DFT results

sX-LDA predicts that tetragonal SiS$_{2}$ in I-42d has a calculated minimum direct band gap of 3.864 eV. MACE-MPA-0 (machine-learned potential) gives NbB$_{2}$ in Pmmn a V/N of 10.4 Å³/atom. r2SCAN+D3(BJ) gives Bi$_{2}$Sb$_{2}$S$_{3}$Se$_{3}$ in R3m a softest optical mode frequency at q = 0 (negative if unstable) of 16.31 1/cm. PBEsol gives chalcopyrite BeGeAs$_{2}$ a calculated band gap E$_{g}$ of 0.54 eV. TASK gives InAl$_{2}$GaBAs$_{5}$ in Cm ((001) biaxial strain, ε = +2%) a calculated minimum direct band gap of 1.247 eV. PBEsol+D3 gives Ag2ZnSnS4 in Pc (-0.75% biaxial strain in the (001) plane) a calculated band gap E$_{g}$ of 0.62 eV. HSE06 predicts that MnFe$_{2}$Sn in Fm-3m (remark: not the ground state) has a calculated band gap E$_{g}$ of 0.00 eV. HSE06 predicts that LaIrIn$_{3}$ in I4mm has a softest optical mode frequency at q = 0 (negative if unstable) of 39.25 1/cm. PBEsol predicts that HgIn$_{2}$TeSe$_{3}$ in Cm has a speed of sound (shear waves, polycrystal) of 1.553 km/s and a θ$_{D}$ from elastic constants of 166.2 K. r2SCAN gives zinc-blende InP in F-43m a unit cell dimension a of 5.905 Å, a calculated density of 4.704 g/cm^3, an average nearest-neighbor distance of 2.557 Å, a shortest P nearest-neighbour distance of 2.557 Å and a largest P–ligand distance in the first coordination shell of 2.557 Å. Experiment gives InP (F-43m) a = 5.869 Å (cubic) and a density of 4787 kg/m³ (cubic -43m). TASK gives Na2ZnSnSeS3 in Cm an electron effective mass of 0.41 m_e. TPSSh gives InAlSb2 in P-4m2 (+2% biaxial strain in the (001) plane) a calculated band gap E$_{g}$ of 1.05 eV. r2SCAN+SOC predicts that Rh$_{5}$Sb$_{3}$ in Cmmm has a near-Fermi-level density of states (DOS, window half-width ≈ 0.2 eV) of 0.847 states/eV per atom. HSE12s predicts that InAl$_{6}$N$_{7}$ in R3m (+1% strain applied along the [0001] axis) has a calculated minimum direct band gap of 2.525 eV. DD-r2SCANH gives Na$_{2}$CaPbCl$_{6}$ in R3 a calculated band gap E$_{g}$ of 6.96 eV. r2SCAN gives Zr$_{2}$In in I4/mmm an in-plane ρ$_{0}$ × λ (⊥ c) of 9.279 10⁻¹⁶ Ω m² and a ρ$_{0}$ × λ (∥ c) of 16.01 10⁻¹⁶ Ω m².